{"formula": "tetragonal ordered BeTe0.6Se0.4(100) surface", "sg": "I-4m2, tetragonal", "case": "Be5Te3Se2-terminated, with Be5Te3Se2 beneath, from the bulk band edges", "xc": "hybrid DFT (HSE06)", "IP [eV]": 5.73}
{"formula": "orthorhombic O6P2Pt(010) surface", "sg": "Pmna, orthorhombic", "case": "terminated by a half-occupied layer of Pt, with 2 O beneath, from the bulk band edges", "xc": "DFT (r2SCAN)", "E_vac − E_CBM [eV]": 5.04}